MoF₆(ads) → MoF₅(ads) + F(ads) on tetragonal MoSi₂(112) (Si termination, F precoverage 14.5 nm⁻²), 1.24 nm² cell by r²SCAN+rVV10//rev-vdW-DF2 (remark: the same calculation in rev-vdW-DF2 missed its lab check on clean surfaces' barriers; the surface itself rearranges; the layer rearranges into a lower form than its reference; an adsorbed state may be short-lived; it may split as it lands; the layer has a lower arrangement that the search missed; counts from the reactant's rearranged layer; the top may be too high, as its layer is in a higher form than the reactant's; may include a further rebuilding of the surface; no saddle was found on the path; the top lies below the separated reactants or products) -> proposed-path peak energy vs. separately adsorbed products 0.52 eV
O₃* → O₂* + O* step on ruthenium(101̄5) carrying 2.4 preadsorbed N,N'-dimethylacetamidinate (Me-amd) ligands per nm², 1.69 nm² cell, Me-amd: N,N'-dimethylacetamidinate by RPBE//rev-vdW-DF2 (remark: an adsorbed state may be short-lived; it may split as it lands; no saddle, as the path falls straight to the products; a reactant or product has no intact minimum) -> proposed-path peak energy vs. separately adsorbed products 2.33 eV
the reaction Si3H8* → SiH3SiH2* + SiH3* on Si-terminated CoSi2(111) precovered with 6.3 CH2CHCH2 per nm², 1.12 nm² cell by optB88-vdW//rev-vdW-DF2 (remark: the same calculation in rev-vdW-DF2 missed its lab check on clean surfaces' barriers; the surface itself rearranges; the layer rearranges into a higher form than its reference, and a lower one may exist; the search may have missed a lower arrangement of the layer; no saddle, and the path may rise further) -> proposed-path peak energy vs. separately adsorbed products 1.60 eV
elementary step SiH₂Cl₂* → SiHCl₂* + H* on NiSi(111) (Ni/Si termination) precovered with 1.9 cyclopentadienyl (Cp) per nm², 1.54 nm² cell by optB88-vdW//rev-vdW-DF2 (remark: the same calculation in rev-vdW-DF2 missed its lab check on clean surfaces' barriers; getting through the layer probably has a higher barrier; no saddle, as the path falls straight to the products) -> proposed-path peak energy vs. separately adsorbed products 1.47 eV, barrier along the proposed path, relative to the gas-phase reactant -0.49 eV
reaction Al(CH₃)₃* → Al(CH₃)₂* + CH₃* on Al/Co-terminated CoAl(110) precovered with 3.3 PF₃ per nm², 0.91 nm² cell by optB88-vdW//rev-vdW-DF2 (remark: the same calculation in rev-vdW-DF2 missed its lab check on clean surfaces' barriers; an adsorbed state may be short-lived; no saddle, as the path falls straight to the products; DFT didn't follow the whole path) -> proposed-path peak energy vs. separately adsorbed products 1.13 eV
the reaction O3* → O2* + O* on Rh(211) precovered with 2.8 CH2CHCH2 per nm², 1.07 nm² cell by r²SCAN+rVV10//rev-vdW-DF2 (remark: the same calculation in rev-vdW-DF2 missed its lab check on clean surfaces' barriers; the layer rearranges into a higher form than its reference, and a lower one may exist; no saddle, as the path falls straight to the products; the slab's lower magnetic state isn't used; the top lies below the separated reactants or products) -> proposed-path peak energy vs. separately adsorbed products 2.55 eV, barrier along the proposed path, relative to the gas-phase reactant -3.16 eV